Compound  System  Functional  Remark  Initial-state O 1s binding-energy shift (relative to its element's mean in the defect-free film) [eV]  Initial-state O 1s binding-energy shift (relative to the same atom without the defect) [eV]
amorphous InGaZnO4 of low density (5.24 g/cm³)  O atom (bonded to 1 In and 3 Zn; 3.10 Å from the defect) at an O vacancy holding one H (charge -1; as H on metal; the missing O was bonded to 1 Ga and 2 Zn; nearest metals Zn at 1.6 Å, Ga at 1.7 Å, Zn at 2.1 Å, Zn at 2.8 Å and Zn at 3.7 Å)  r2SCAN  not checked against measurements; a learned potential made the glass; it may ionize in a larger cell; metals trap two of the electrons, and in HSE06 such forms are almost never as stable as charge +1; without the cell's charged background, about 0.2 eV higher per unit of positive charge; with the core hole its sign may differ  -0.24  -0.16